Calculated properties

pyrochlore Pb2Ta2O7 was studied in DFT (PBEsol), where its formation energy equals -2.33 eV atom⁻¹.
Within B3LYP, TaNb2VO10 [Cm] (pressurized to 8 GPa) is found to have a computed band gap of 3.22 eV.
IrCoRhAl4 [Amm2] ((001)-plane biaxial strain: +2%, cell clamped out of plane) was studied in hybrid DFT (HSE06), where its computed band gap equals 0.00 eV.
Within PET-OMat-S (machine-learned potential), NaAg2GeSi [I4mm] is found to have a frequency of the lowest Γ-point optical mode (negative values denote imaginary frequencies) of 61.91 cm⁻¹.